Within r2SCAN, Ca4Ba5 (I4/mmm) is found to have a NN Ca–Ca separation of 4.00 Å and a NN Ba–Ba separation of 4.18 Å.

Within r2SCAN, Mg2Pd5Si (Pbam) is found to have a nearest-neighbour bond length d(Pd–Si) of 2.48 Å and a nearest-neighbour bond length d(Mg–Pd) of 2.65 Å.

BaAu5Ge2 (Immm) was studied in r2SCAN, where its nearest-neighbour bond length d(Au–Ge) equals 2.50 Å and its nearest-neighbour bond length d(Ba–Ge) equals 3.48 Å.

Cs2Tl3Bi (C2/c) was studied in r2SCAN, where its nearest-neighbour bond length d(Tl–Bi) equals 3.16 Å, its NN Tl–Tl separation equals 3.25 Å and its nearest-neighbour bond length d(Cs–Tl) equals 3.92 Å.

SnPd4Sb (Pnma) was studied in r2SCAN, where its nearest-neighbour bond length d(Pd–Sn) equals 2.62 Å and its nearest-neighbour bond length d(Pd–Sb) equals 2.65 Å.

GaZnCuF6 (P-31c) was studied in r2SCAN, where its nearest-neighbour bond length d(Ga–F) equals 1.90 Å, its nearest-neighbour bond length d(Zn–F) equals 2.04 Å and its nearest-neighbour bond length d(Cu–F) equals 2.25 Å.

Within r2SCAN, AcRhH6 (R-3m) is found to have a nearest-neighbour bond length d(Rh–H) of 1.64 Å and a nearest-neighbour bond length d(Ac–H) of 2.66 Å.

Within r2SCAN+U, MnCaO2Br (C2/m) is found to have a nearest-neighbour bond length d(Mn–O) of 1.88 Å, a nearest-neighbour bond length d(Ca–O) of 2.30 Å and a nearest-neighbour bond length d(Ca–Br) of 2.97 Å.

Within r2SCAN+rVV10, C7H7NO5U (P-1) is found to have a nearest-neighbour bond length d(H–O) of 0.97 Å, a nearest-neighbour bond length d(H–C) of 1.08 Å, a nearest-neighbour bond length d(C–O) of 1.25 Å, a nearest-neighbour bond length d(N–C) of 1.34 Å and a nearest-neighbour bond length d(U–O) of 1.78 Å.

Within r2SCAN, CsIrS2O8 (C2/m) is found to have a nearest-neighbour bond length d(S–O) of 1.45 Å, a nearest-neighbour bond length d(Ir–O) of 2.04 Å and a nearest-neighbour bond length d(Cs–O) of 3.17 Å.

AgLaO3 (Pbcm) was studied in r2SCAN, where its nearest-neighbour bond length d(Ag–O) equals 1.98 Å and its nearest-neighbour bond length d(La–O) equals 2.43 Å.

Within r2SCAN+rVV10, La10Sb3Te3 (P-62m) is found to have a nearest-neighbour bond length d(La–Te) of 3.22 Å, a nearest-neighbour bond length d(La–Sb) of 3.23 Å and a NN La–La separation of 3.25 Å.

Within r2SCAN, InMn8V3 (P3m1) is found to have a NN Mn–Mn separation of 2.42 Å, a nearest-neighbour bond length d(V–Mn) of 2.80 Å, a NN V–V separation of 2.88 Å and a nearest-neighbour bond length d(Mn–In) of 2.94 Å.

Within r2SCAN, Au6Cu2Ge (C2/m) is found to have a NN Cu–Cu separation of 2.56 Å, a nearest-neighbour bond length d(Au–Ge) of 2.69 Å and a nearest-neighbour bond length d(Cu–Au) of 2.71 Å.

Within r2SCAN+rVV10, ReThI (R-3m) is found to have a NN Re–Re separation of 2.51 Å, a nearest-neighbour bond length d(Th–Re) of 3.00 Å and a nearest-neighbour bond length d(Th–I) of 3.33 Å.

YF3 (yttrium(III) fluoride) (P63/mmc) was studied in r2SCAN, where its nearest-neighbour bond length d(Y–F) equals 2.26 Å.